Formula & Space group & System & Theory & Remark & Result & measured \\
\hline
NiO & - & sheet, on the lattice of SnO & RPBE & doubtful & density of electronic states g(E) within roughly 0.4 eV on either side of the Fermi level 0.963 states/eV per atom; spin polarisation near the Fermi level -65.07 %; Γ-point frequency of the computational cell's topmost phonon branch 470.7 cm^-1; largest local spin magnetic moment μ$_{spin}$ 1.086 μ_B & - \\
PtSTe & No. 8 & Pm order with 50% unlike pairs & WC & - & density of electronic states g(E) within roughly 0.4 eV on either side of the Fermi level 0.273 states/eV per atom & - \\
Mn$_{3}$SnN & No. 166 & +1.5% biaxial strain in the (0001) plane & WC & - & density of electronic states g(E) within roughly 0.4 eV on either side of the Fermi level 0.719 states/eV per atom; largest local spin magnetic moment μ$_{spin}$ 2.577 μ_B & unstrained Mn3SnN (T1 tetragonal (c/a > 1)): ordered moment = 3.5 μB (for Mn, Mn(III) site, approximate, preliminary data, neutron diffraction) \\
Ge3Si8C & Cm & -1.5% uniaxial strain along [100] & r²SCAN & - & density of electronic states g(E) within roughly 0.4 eV on either side of the Fermi level 0.058 states/eV per atom; strain energy per atom 1.239 meV per atom; σ (uniaxial, tension positive) -1.321 GPa & - \\
Ta3NbCo8 & R3m & spins ferromagnetic & PBE & - & density of electronic states g(E) within roughly 0.4 eV on either side of the Fermi level 1.486 states/eV per atom; spin polarisation near the Fermi level -10.02 %; largest local spin magnetic moment μ$_{spin}$ 0.334 μ_B & - \\
RuCo$_{6}$ & No. 63 & - & PBEsol & - & density of electronic states g(E) within roughly 0.4 eV on either side of the Fermi level 1.452 states/eV per atom; spin polarisation near the Fermi level -27.35 %; largest local spin magnetic moment μ$_{spin}$ 1.632 μ_B & - \\
CoPtSi$_{4}$ & No. 166 & on the lattice of CoNiSi4 & r²SCAN & - & density of electronic states g(E) within roughly 0.4 eV on either side of the Fermi level 0.162 states/eV per atom & - \\
Ti$_{4}$GeSi$_{7}$ & No. 5 & -3.6% uniaxial strain along [010], other dimensions held & PBEsol & - & density of electronic states g(E) within roughly 0.4 eV on either side of the Fermi level 0.349 states/eV per atom; strain energy per atom 20.97 meV per atom; σ (uniaxial, tension positive) -13.85 GPa & - \\
GeGa$_{4}$Te$_{7}$ & No. 164 & - & MS2 & - & density of electronic states g(E) within roughly 0.4 eV on either side of the Fermi level 0.428 states/eV per atom & - \\
LaGdB$_{8}$C$_{4}$ & No. 139 & - & LDA & - & density of electronic states g(E) within roughly 0.4 eV on either side of the Fermi level 0.353 states/eV per atom; spin polarisation near the Fermi level -22.13 %; largest local spin magnetic moment μ$_{spin}$ 6.524 μ_B & - \\
Tl-2201 (Tl2201) & No. 139 & +2.25% biaxial strain in the (100) plane & PBE & - & density of electronic states g(E) within roughly 0.4 eV on either side of the Fermi level 0.120 states/eV per atom; spin polarisation near the Fermi level -4.76 %; largest local spin magnetic moment μ$_{spin}$ 0.081 μ_B; strain energy per atom 5.515 meV per atom & - \\
TiNbN$_{2}$ & No. 12 & - & LDA & - & density of electronic states g(E) within roughly 0.4 eV on either side of the Fermi level 0.420 states/eV per atom; Hill-averaged shear modulus G$_{H}$ 179.8 GPa; Young's modulus (Voigt–Reuss–Hill average) 457.4 GPa & - \\
simple cubic bismuth & - & started as P21/m & LDA & - & density of electronic states g(E) within roughly 0.4 eV on either side of the Fermi level 0.640 states/eV per atom & - \\
CoFe & No. 166 & - & PBEsol & - & density of electronic states g(E) within roughly 0.4 eV on either side of the Fermi level 1.342 states/eV per atom; spin polarisation near the Fermi level -19.39 %; largest local spin magnetic moment μ$_{spin}$ 2.255 μ_B & CoFe (Pm-3m): ordered moment = 2.9 μB (for Fe) \\
Ti$_{3}$B$_{2}$Si & No. 194 & +1.6% biaxial strain in the (0001) plane & PBEsol & - & density of electronic states g(E) within roughly 0.4 eV on either side of the Fermi level 0.596 states/eV per atom; strain energy per atom 4.858 meV per atom; average in-plane stress (tensile positive) 3.489 GPa & - \\
HfZr$_{5}$N$_{6}$ & No. 12 & +2% biaxial strain in the (100) plane & PBEsol & - & density of electronic states g(E) within roughly 0.4 eV on either side of the Fermi level 0.314 states/eV per atom; strain energy per atom 15.60 meV per atom; average in-plane stress (tensile positive) 10.03 GPa & - \\
Rb2LiTe3 & Cmcm & - & PW91 & doubtful & density of electronic states g(E) within roughly 0.4 eV on either side of the Fermi level 0.434 states/eV per atom & - \\
Ta$_{2}$NbWAl$_{12}$ & No. 47 & - & optB88-vdW & - & density of electronic states g(E) within roughly 0.4 eV on either side of the Fermi level 0.236 states/eV per atom & - \\
CaMnSnO$_{4}$ & No. 74 & +3% uniaxial strain along [100], other dimensions held & PBE & doubtful & density of electronic states g(E) within roughly 0.4 eV on either side of the Fermi level 0.093 states/eV per atom; spin polarisation near the Fermi level 61.71 % & - \\
WS2 & Pa-3 & - & SCAN & - & density of electronic states g(E) within roughly 0.4 eV on either side of the Fermi level 1.001 states/eV per atom & - \\
CdSn$_{5}$O$_{6}$ & No. 25 & -4.5% biaxial strain in the (001) plane & LDA & - & density of electronic states g(E) within roughly 0.4 eV on either side of the Fermi level 0.130 states/eV per atom; strain energy per atom 39.80 meV per atom; average in-plane stress (tensile positive) -9.746 GPa & - \\
Ti$_{2}$Ni$_{2}$Cu$_{2}$Al$_{9}$ & No. 156 & +3.38% shear strain between [0001] and [11-20] & r²SCAN & - & density of electronic states g(E) within roughly 0.4 eV on either side of the Fermi level 0.447 states/eV per atom; strain energy per atom 3.741 meV per atom; shearing stress (τ) 2.295 GPa & - \\
W$_{3}$NbS$_{7}$Se & No. 156 & +2% biaxial strain in the (0001) plane & PBE+D3(BJ) & doubtful & density of electronic states g(E) within roughly 0.4 eV on either side of the Fermi level 0.193 states/eV per atom & - \\
Al$_{3}$B$_{5}$As$_{8}$ & No. 8 & +2% biaxial strain in the (010) plane, other dimensions held & r²SCAN & - & density of electronic states g(E) within roughly 0.4 eV on either side of the Fermi level 0.086 states/eV per atom; strain energy per atom 10.24 meV per atom; average in-plane stress (tensile positive) 4.474 GPa & - \\
PtRu$_{6}$CuAl$_{8}$ & No. 47 & - & LDA & - & density of electronic states g(E) within roughly 0.4 eV on either side of the Fermi level 0.500 states/eV per atom & - \\
Hf$_{3}$NbO$_{8}$ & No. 10 & - & LAK & doubtful & density of electronic states g(E) within roughly 0.4 eV on either side of the Fermi level 0.213 states/eV per atom & - \\
Hf$_{4}$Ti$_{3}$N$_{7}$ & No. 12 & +1% uniaxial strain along [010] & LDA & - & density of electronic states g(E) within roughly 0.4 eV on either side of the Fermi level 0.378 states/eV per atom & - \\
Hf5Nb3C8 & P4/mmm & - & LAK & - & density of electronic states g(E) within roughly 0.4 eV on either side of the Fermi level 0.210 states/eV per atom & - \\
TaWMo$_{2}$S$_{8}$ & No. 25 & +3.6% uniaxial strain along [100], other dimensions held & PBE+D3(BJ) & - & density of electronic states g(E) within roughly 0.4 eV on either side of the Fermi level 0.215 states/eV per atom; strain energy per atom 14.56 meV per atom; σ (uniaxial, tension positive) 7.236 GPa & - \\
NbO$_{8}$Ti$_{2}$W & No. 8 & - & PBEsol & - & density of electronic states g(E) within roughly 0.4 eV on either side of the Fermi level 0.169 states/eV per atom & - \\
LaLuB$_{6}$C$_{6}$ & No. 160 & - & PW91 & - & density of electronic states g(E) within roughly 0.4 eV on either side of the Fermi level 0.214 states/eV per atom & - \\
TaNbW$_{2}$S$_{4}$Se$_{4}$ & No. 187 & - & WC & - & density of electronic states g(E) within roughly 0.4 eV on either side of the Fermi level 0.394 states/eV per atom & - \\